First-principles data

Within AM05, LaLiTe₂ (R3̄m, no. 166) is found to have a ΘD (elastic) of 197.8 K.
In₃Ir₄Pb₃ (P2/m, no. 10) was studied in DFT-r2SCAN, where its ΘD (elastic) equals 190.8 K.
Within DFT-r2SCAN, NpN (P63/mmc) (remark: doubtful) is found to have a ΘD (elastic) of 240.3 K.
Within DFT-r2SCAN, AlPRb (C2/m, no. 12) (on the lattice of RbInP) is found to have a ΘD (elastic) of 218.6 K.
Within PET-OMat-S (machine-learned potential), Pd₂SbSc (Immm, no. 71) is found to have a ΘD (elastic) of 208.4 K.
AlB2-type tantalum diboride (P6/mmm, no. 191) (on the lattice of MoB2) was studied in DFT-r2SCAN, where its ΘD (elastic) equals 667.4 K. Measurements on unstrained TaB2 (P6/mmm) find a Debye temperature of 452 K (calorimetric, low temperature, acoustic modes only convention, low-temperature heat capacity).
Within DFT-HSE06, PbSi₂SnTi₄ (P2/m, no. 10) is found to have a ΘD (elastic) of 265.6 K.
Ga₂S₂Se₃ (Cm, no. 8) was studied in DFT-HSE06, where its ΘD (elastic) equals 238.6 K.